First-principles data

Formula, Space group, System, Method, Result
AlAg4La5, "P4/mmm, tetragonal", "substitutional silicon on the aluminum site (SiAl), site fraction 1/4", DFT (r2SCAN), unit-cell edge length a 3.788 Å; unit-cell parameter c 19.22 Å; mean dopant-site bond length (CN = 8) 3.194 Å; volumetric strain based on volume per atom -0.584 %
Cu2TiGe, "P4/mmm, tetragonal", "neutral carbon interstitial defect (C_i), supercell size: 32 atoms", DFT (PBEsol), DOS within ~0.4 eV of EF 0.496 states/eV per atom